Computed values

CaZn2CdO4 [Pm]
functional: GGA-PBEsol
average distance from the Ca site to its 4 nearest neighbors: 2.252 Å